With B3LYP-D4/C-PCM with no outer waters, we obtain for [Ni(C$_{6}$H$_{5}$O$_{7}$)(OH)(H$_{2}$O)$_{2}$]2- in aqueous media (octahedral, triplet, ligand bound by 1 alcohol OH and 2 carboxyl O, protonated at coordinated alcohol O; ligand, in any protonation state: citrate) a bond length from Ni to the ligand's carboxyl O of 2.072 Å, a bond length from Ni to the ligand's alcohol OH of 2.088 Å, a bond length from Ni to hydroxide of 1.991 Å, a shortest bond length from Ni to water of 2.148 Å and a longest bond length from Ni to water of 2.163 Å.
Calculations on [Ni(C$_{2}$H$_{3}$O$_{3}$)(H$_{2}$O)$_{4}$]⁺ in aqueous solution (octahedral, triplet, ligand bound by 1 alcohol OH and 1 carboxyl O, protonated at coordinated alcohol O; ligand, in any protonation state: glycolate) with B3LYP-D4/C-PCM with no outer waters yield a bond length from Ni to the ligand's carboxyl O of 2.017 Å, a bond length from Ni to the ligand's alcohol OH of 2.084 Å, a shortest bond length from Ni to water of 2.086 Å and a longest bond length from Ni to water of 2.104 Å.